Computed values

According to DFT (PBEsol), a SrCuBi(11-20) slab (R3m, no. 160) (9.1 Å film) has an EA of 3.3 eV.
At the r2SCAN meta-GGA level, a Pb6S5Te(110) slab (P2/m, no. 10) (7.3 Å film) shows an EA of 4.0 eV.
According to TASK, a Mg2Cd3SSe4(11-20) slab (R3m, no. 160) (8.4 Å film) has an EA of 3.0 eV.
At the DFT (PBEsol) level, a sheet of Nb2Mo2O11 (R-3m) (1 layer) shows an EA of 6.5 eV.
At the r2SCAN+D3(BJ)-ATM level, an antimony-for-selenium substitution (SbSe) in a sheet of Sn2S3Se (1 in 6) (remark: doubtful) shows an EA of 5.8 eV.
At the rVV10 level, a nanosheet of HfPt2Se3Te3 (Cm, no. 8) (1 layer) (remark: doubtful) shows an EA of 4.6 eV.
According to r2SCAN meta-GGA, a BaMgO2(100) slab (P4/nmm, no. 129) (5.9 Å film) has an EA of 1.2 eV.
In experiments on SnO (P4/nmm), the electron affinity is 3.8 eV (printed film about 4 nm thick, UPS). According to r2SCAN meta-GGA, a SnO(010) slab (P2_12_12_1, no. 19) (8.2 Å film) has an EA of 3.5 eV.
At the HSE06 hybrid DFT level, a Hg2SnSiAs4(100) slab (I-4, no. 82) (6.0 Å film) shows an EA of 3.8 eV.
According to DFT-LDA, a Ga2AlAs3(010) slab (Cc, no. 9) (6.9 Å film) has an EA of 4.1 eV.
At the r2SCAN meta-GGA level, a nanosheet of WMoTe4 (Cmm2, no. 35) (2 layers) shows an EA of 3.8 eV.
According to HSEsol+SOC, a PbSn5Se6(010) slab (C2/m, no. 12) (19.0 Å film) has an EA of 4.5 eV.
According to HISS, a sheet of NbOBr2 (C2) (2 layers) has an EA of 4.4 eV.
According to HSE06 hybrid DFT, a scheelite ScVO4(001) slab (7.9 Å film) has an EA of 4.9 eV.
According to r2SCAN meta-GGA, a GdF3(010) slab (Pnma, no. 62) (10.4 Å film) has an EA of 3.2 eV.
At the DFT (PBEsol) level, a CaZnSn(001) slab (Pnma, no. 62) (4.0 Å film) shows an EA of 2.6 eV.
At the rev-vdW-DF2 level, a nanosheet of W2STe3 (Pm, no. 6) (1 layer) (remark: doubtful) shows an EA of 4.8 eV.
At the r2SCAN+D4 level, a Mg3S2Se(010) slab (Immm, no. 71) (13.2 Å film) shows an EA of 2.6 eV.
According to r2SCAN meta-GGA, the (11-20) surface of RbZnP (P63/mmc) (4.1 Å film) has an EA of 1.4 eV.
At the AM05 level, a MgZn2O3(010) slab (Pmn2_1, no. 31) (9.6 Å film) shows an EA of 3.2 eV.
At the HSE06+D3 level, a nanosheet of Sn2SSe3 (P-1, no. 2) (2 layers) shows an EA of 5.1 eV.
According to mTASK, a half-Heusler ZrIrAs(110) slab (F-43m, no. 216) (17.2 Å film) has an EA of 3.1 eV.
At the HSE03 level, a NaAsS2(001) slab (C2/c, no. 15) (13.7 Å film) shows an EA of 3.7 eV.
At the HSE06 hybrid DFT level, the (11-20) surface of Cd4ZnS4Se (R3m) (8.2 Å film) shows an EA of 3.9 eV.